First-principles data

According to r2SCAN+rVV10//rev-vdW-DF2, the cleavage of chain-like *C6 into 2 *CCC on the Si-terminated (101̄2) facet of NbSi₂ (chain-C6: a chain of bare carbon atoms) (remark: not checked against measurements; the surface itself rearranges) has a ΔE_rxn (species adsorbed separately) of -0.61 eV.
At the RPBE//rev-vdW-DF2 level, the reaction CH3C(C)CHC(CH)CH3* + O* → CH3C(C)CHC(C)CH3* + OH* on Ru(0001) (remark: not checked against measurements) shows a ΔE_rxn (species adsorbed separately) of 0.27 eV.
According to optB88-vdW//rev-vdW-DF2, CH₂CHC* → CHCHC* + H* on Ir(111) (remark: not checked against measurements) has a ΔE_rxn (species adsorbed separately) of 0.18 eV.
At the optB88-vdW//r2SCAN+rVV10 level, the reaction C3H9Si* + H2 → C3H10Si + H* at a full inhibitor layer of chlorotrimethylsilane (bound by SiMe3Cl → SiC3H9* + Cl*; 2.0 per nm²) on pristine Mo(110) (1.54 nm² periodic slab model) (remark: r2SCAN+rVV10 missed its lab check on layers' densities and losses) shows a ΔE, separated reactants → separated products of 0.41 eV.
According to ωB97M-V//r2SCAN+rVV10, the reaction [C6H5N]H* + HfCl4 → [C6H5N]HfCl3* + HCl at a full inhibitor layer of aniline (bound by aniline → C6H6N* + H*; 1.4 per nm²) on dried a-SiO₂ substrate with strained Si exposed at the surface and free OH at 1.4 groups/nm² (1.45 nm² periodic slab model) (remark: not checked against measurements; one patch of a glass that a learned potential made; the slab has a lower form) has a ΔE, separated reactants → separated products of 0.14 eV.
According to RPBE//r2SCAN+rVV10, the reaction Mo(NtBu)2(NMe2)2 → C12H29MoN4* + H* (by C-H scission, with the H going to the surface's N; Mo(NtBu)2(NMe2)2 = bis(tert-butylimido)bis(dimethylamido)molybdenum) on bare TiN(100) (1.78 nm² cell) (remark: not checked against measurements; other bonds change too; the product is barely a minimum) has a ΔEr for forming the adsorbed products from the non-interacting reactants of 2.34 eV.
According to r2SCAN+rVV10, the etch step (*Ge)(*Si)SiCl2 → the surface without it + SiCl2(g) (SiCl2 leaving; once the site has reacted with 1 Cl2) on Si₀.₅Ge₀.₅(100)(2×1) with one Cl per dimer atom (in-plane supercell area: 1.22 nm2) (remark: not checked against measurements; includes the strain of a crowded layer; one random arrangement of the alloy) has an E_rxn to the adsorbed product state of 1.66 eV.
At the optB88-vdW//rev-vdW-DF2 level, the reaction Rh(acac)(cod)* + O* → Rh(cyclo[CH2CH2CHCHCH2CHCHCH])(acac)* + OH* on Rh(111) (acac: acetylacetonate, cod: 1,5-cyclooctadiene) (remark: this method puts whole depositions too far uphill) shows a ΔE_rxn (species adsorbed separately) of 0.13 eV.
At the RPBE//rev-vdW-DF2 level, the reaction Co(tmeda)Cl2* → Co(CH3N(CH2)CH2CH2N(CH3)CH3)Cl2* + H* on Co/Si-terminated CoSi(100) (tmeda: tetramethylethylenediamine) (remark: this method puts whole depositions too far uphill) shows a ΔE_rxn (species adsorbed separately) of 0.73 eV.
According to ωB97M-V//r2SCAN+rVV10, the etch step (*Si)2(*SiF)GeF + F2(g) → (*Si)2GeF2 + *SiF2 (F2 breaking the Ge-Si dimer bond; Ge in place of the reacting Si atom) on mono-F-terminated Si(100)-(2×1) (one F bonded to each dimer atom) (in-plane supercell area: 1.18 nm2) (remark: not checked against measurements) has a product energy with respect to the separated reactants of -7.74 eV.
At the RPBE//r2SCAN+rVV10 level, the reaction CH3SO3* → CH3* + SO2* + O* at a full inhibitor layer of methanesulfonic acid (bound by MeSO3H → CH3SO3* + ½ H2; 6.1 per nm²) on pristine W(110) (1.48 nm² periodic slab model) (remark: r2SCAN+rVV10 missed its lab check on layers' densities and losses; other bonds change too; the products may lie far above their lowest places) shows a reaction energy to the adsorbed products of 1.62 eV.
According to r2SCAN+rVV10//rev-vdW-DF2, SiCH₃* → CH₃* + Si* on Cu(111) (remark: not checked against measurements) has a ΔE_rxn (species adsorbed separately) of 1.07 eV.
At the r2SCAN+rVV10//rev-vdW-DF2 level, CH₂OH* dissociation into CHOH* and H* on the Si-terminated C49-TiSi₂(021) surface (a < c < b) (remark: not checked against measurements) shows a ΔE_rxn (species adsorbed separately) of 0.65 eV.
According to HSE06-D3(BJ)//r2SCAN+rVV10, the reaction MoCl5 → MoCl4* + Cl* at a full inhibitor layer of ethanol (bound by EtOH + OH* → C2H5O* + H2O; 5.4 per nm²) on a-Al₂O₃ slab with 7.2 surface OH per nm² (1.11 nm² periodic slab model) (remark: not checked against measurements; one patch of a glass that a learned potential made; the slab has a lower form) has a ΔEr for forming the adsorbed products from the non-interacting reactants of 0.06 eV.
At the optB88-vdW//rev-vdW-DF2 level, CH₂CHCHC* → CHCHCHC* + H* on Al/Ni-terminated NiAl(110) (remark: not checked against measurements) shows a ΔE_rxn (species adsorbed separately) of 0.08 eV.
According to optB88-vdW//rev-vdW-DF2, bond scission in CH₂C* to give CH₂* and a carbon adatom on the Ru/Si-terminated (110) facet of RuSi in its CsCl-type phase (remark: not checked against measurements) has a ΔE_rxn (species adsorbed separately) of 1.31 eV.
According to RPBE//rev-vdW-DF2, HCl* + * → Cl* + H* on Si-terminated tetragonal MoSi₂(112), with * a surface site (remark: not checked against measurements) has a ΔE_rxn (species adsorbed separately) of -1.74 eV.